1. regular Si-O bond near the interface of HfO2/SiO2 on Si0.75Ge0.25(001) strained to Si, 1.7 Å into the amorphous SiO2 from interface 1, the upper (001) face of Si0.75Ge0.25 against SiO2, total charge 0, reaction: among the atoms of Si-O + H2O, a step that breaks Hf-O and O-H and forms O-H and Si-O: RPBE (remark: one path at one site in one model; a more direct path may be much lower; an end point may not be fully relaxed; not checked against measurements) energy of the transition state relative to the neutral site alone and H2O in the gas 1.80 eV
2. near-interface V_O at Si(001)/SiO2, interface model 3, 0.9 Å into the Si from interface 1, total charge 0, reaction: Si-Si + H2O → Si-OH + H-Si: HISS (remark: one path at one site in one model; the bonds that change differ from those named; not checked against measurements) energy of the transition state relative to the neutral site alone and H2O in the gas 0.40 eV, energy of the final state relative to the neutral site alone and H2O in the gas -1.21 eV
3. near-interface Si-O bond (regular, non-defective) in SiO2 on polar-face 4H-SiC, structural model 3, 0.2 Å into the amorphous SiO2 from interface 1, the Si face, (0001), of 4H-SiC against SiO2, total charge 0, reaction: Si-O + H2O → Si-OH + H-O: RPBE (remark: one path at one site in one model; a route with other bond changes is lower; HSE06 and r2SCAN have different tops; r2SCAN's zero-point terms may not suit the hybrids; not checked against measurements) energy of the transition state relative to the neutral site alone and H2O in the gas 2.20 eV
4. an O vacancy near the interface of amorphous Al2O3 on amorphous SiO2, 0.9 Å into the amorphous SiO2 from interface 1, total charge 0, reaction: Si-Si + H2O → Si-OH + H-Si: HSE06 (remark: one path at one site in one model; an end point may not be fully relaxed; more than one step, with one saddle converged; not checked against measurements) energy of the transition state relative to the neutral site alone and H2O in the gas 1.89 eV